bare TiN(100), reaction [C2H5S]* + MoCl5 → Cl* + [C2H5S]MoCl4* at a full inhibitor layer of diethyl sulfide (bound by Et2S → C2H5S* + C2H5*; 2.2 per nm²), 1.78 nm² cell, gas at 10 Pa; transition-state theory on optB88-vdW//r2SCAN+rVV10 (remark: not checked against measurements; from a constrained structure, not a true saddle; in the adsorbed product the ligand only bridges to the surface; no saddle was found; other bonds change too; the product can fall back, so it assumes a further step that takes 1 s; the separated products may be too high; with estimated vibrations); log10 of the net rate per site in s⁻¹ at 250 °C, ignoring competing reactions: -1.1; log10 of the net rate per site in s⁻¹ at 400 °C, ignoring competing reactions: -0.9; log10 of the net rate per site in s⁻¹ at 550 °C, ignoring competing reactions: -0.7
dried amorphous SiO2, with strained, exposed Si and 1.4 free OH per nm², H2 adsorbed on a full inhibitor layer of aniline (bound by aniline → C6H6N* + H*; 1.4 per nm²), 1.45 nm² cell, gas at 10 Pa; transition-state theory on optB88-vdW//r2SCAN+rVV10 (remark: r2SCAN+rVV10 missed its lab check on layers' densities and losses; one patch of a glass that a learned potential made; the slab has a lower form); log10(θ) at adsorption-desorption equilibrium for the intact molecule, 250 °C, reactions ignored: -7.8